When V substituting for Zn (site 2 of 2) in Cd2ZnTe3 [P1] (1 in 4) is calculated with r²SCAN, the substitutional energy is 0.7 eV.
When Ga substituting for Al (3-fold site) in RhAl3 [P63/mmc] (1 in 24) is calculated with WC (remark: doubtful: it includes the strain energy of another functional's geometry), the substitutional energy is 0.3 eV.
When substitutional germanium on the silicon site (4-fold site) in Co3 Si7 [Im-3m] (1 out of 28) is calculated with vdW-DF-C09 (remark: doubtful: it includes the strain energy of another functional's geometry), the substitutional energy is 0.4 eV.
We ran PET-OMat-S (machine-learned potential) on substitutional antimony on the silicon site (next to 4 Hf and 4 Si) in Hf1 Si2 [C2/c] (1 out of 20) and found that its substitutional energy is 0.9 eV.
When substitutional tin on the aluminum site (site 1 of 2) in Al4 Ga3 P7 [Imm2] (1 out of 8) is calculated with r²SCAN, the substitutional energy is 2.5 eV.
When substitutional mercury on the cadmium site (site 1 of 2) in ordered Mg₀.₅Cd₀.₅Te [P1] (1 out of 8) is calculated with HSE (remark: doubtful: it includes the strain energy of another functional's geometry), the substitutional energy is 0.7 eV.
When substitutional arsenic on the germanium site (site 1 of 4) in Ge7 Si5 Sn2 [I-4m2] (1 out of 14) is calculated with r²SCAN+SOC (remark: doubtful: it includes the strain energy of another functional's geometry), the substitutional energy is 0.6 eV.
When Be substituting for Si in B20 NiSi [P213] (1 in 16) is calculated with GGA-PBEsol, the substitutional energy is -0.9 eV.
When substitutional aluminum on the tin site in Cd1 Mg3 O8 Sn2 [C2/m] (1 out of 4) is calculated with PET-OMat-S (machine-learned potential), the substitutional energy is -1.7 eV.
We ran TM on Bi substituting for W (site 1 of 2) in NbW2MoS8 [P1] (1 in 6) (remark: doubtful: it includes the strain energy of another functional's geometry) and found that its substitutional energy is 4.7 eV.
When substitutional silicon on the germanium site (site 2 of 3) in Ge4 In1 Pd3 Sr2 [C222] (1 out of 12) is calculated with HSE, the substitutional energy is 0.0 eV.
When substitutional antimony on the ruthenium site in B2 RuAl (1 out of 16) is calculated with GGA-PBEsol, the substitutional energy is 1.5 eV.
When substitutional carbon on the nitrogen site (next to 6 Nb) in N3 Nb2 Ti1 [P-6m2] (1 out of 12) is calculated with optB88-vdW (remark: doubtful: it includes the strain energy of another functional's geometry), the substitutional energy is 2.2 eV.
We ran N12 on substitutional antimony on the selenium site in a sheet of Cd1 P1 S1 Se2 (1 out of 12) (remark: doubtful: it includes the strain energy of another functional's geometry) and found that its substitutional energy is 1.5 eV.
When substitutional lead on the hafnium site (site 1 of 2) in Hf2 N6 Nb3 Ta1 [P3m1] (1 out of 8) is calculated with r²SCAN+rVV10, the substitutional energy is 7.4 eV.
When substitutional platinum on the iridium site in Ir3 Ru3 V2 [P-6m2] (1 out of 9) is calculated with r²SCAN+SOC (remark: doubtful: it includes the strain energy of another functional's geometry), the substitutional energy is 0.0 eV.
When substitutional thallium on the indium site in Cu1 In2 Mn1 S4 [I-42m] (1 out of 8) is calculated with r²SCAN (remark: doubtful: the cells may differ in a second way, such as a distortion that only some of them made, so their differences needn't come from the stated change), the substitutional energy is -0.5 eV.
We ran r²SCAN+rVV10+SOC on Zn substituting for Pd (site 1 of 3) in Pd4Ni2Ge2Si [Amm2] (1 in 16) (remark: doubtful: it includes the strain energy of another functional's geometry) and found that its substitutional energy is 0.9 eV.
When substitutional boron on the aluminum site in Al2 In1 N6 Sc3 [Pmmm] (1 out of 8) is calculated with r²SCAN, the substitutional energy is 2.8 eV.
When substitutional iodine on the selenium site in ordered Bi₂Se₀.₅S₀.₅ [P-3m1] (1 out of 6) is calculated with GGA-PBEsol, the substitutional energy is -0.4 eV.
When Bi substituting for S (site 1 of 2) in Cu2CdSiS3Te [Cm] (1 in 12) is calculated with r²SCAN+D4, the substitutional energy is 2.8 eV.
We ran HSE on substitutional silicon on the germanium site (site 1 of 3) in Ag1 Ge4 La2 Pd3 [C222] (1 out of 12) and found that its substitutional energy is -0.1 eV.
We ran HSE on substitutional phosphorus on the tellurium site (site 1 of 3) in Cd5 Mg1 Te6 [P-4m2] (1 out of 12) and found that its substitutional energy is 2.2 eV.
We ran r²SCAN on substitutional tellurium on the sulfur site (next to 2 Au) in Au1 La1 S2 [Pc] (1 out of 16) and found that its substitutional energy is 0.9 eV.
When substitutional antimony on the tantalum site (site 1 of 2) in Ir1 Ta1 [Pmma] (1 out of 12) is calculated with r²SCAN-L (remark: doubtful: it includes the strain energy of another functional's geometry), the substitutional energy is 1.8 eV.
When substitutional molybdenum on the titanium site (next to 12 Nb and 2 Ti) in Nb13 Ti3 [Amm2] (1 out of 6) is calculated with MACE-MPA-0 (machine-learned potential), the substitutional energy is -0.4 eV.
We ran r²SCAN on a lithium substitutional (6-fold site) in alpha-B [R-3m] (1 out of 48) and found that its substitutional energy is 4.0 eV.
When substitutional zinc on the cobalt site (6-fold site) in Ta₆Co₇ μ phase (1 out of 28) is calculated with PET-OMat-S (machine-learned potential), the substitutional energy is 0.1 eV.
When La substituting for Sr (13-fold site) in BaSr3Zn2 [P4mm] (1 in 12) is calculated with GGA-PBEsol (remark: doubtful), the substitutional energy is 0.1 eV.
We ran HSE on substitutional chlorine on the tellurium site in 2H-WTe₂ (1 out of 16) (remark: doubtful: it includes the strain energy of another functional's geometry) and found that its substitutional energy is 0.4 eV.
When substitutional germanium on the indium site in In2 Ir2 Sr1 [I4/mmm] (1 out of 10) is calculated with r²SCAN+SOC (remark: doubtful: it includes the strain energy of another functional's geometry), the substitutional energy is -0.2 eV.
When Fe substituting for Mn in YMnCo4 [F-43m] (1 in 4) is calculated with MACE-MPA-0 (machine-learned potential), the substitutional energy is 0.2 eV.